Calculated properties

Formula & Functional & P-O distance to the leaving ligand in the reactant [Å] & Total Wiberg-Mayer bond order to the leaving ligand & Relaxed force constant of the bond that breaks [N/m] & Bader charge on the leaving ligand in the reactant [e] & Electronic dissociation energy to unrelaxed fragments [kJ/mol] \\
\hline
gas-phase reaction P(OH)3 → P(OH)2 + OH & PBE0-D3(BJ) & 1.645 & 0.82 & 402 & -0.77 & 439 \\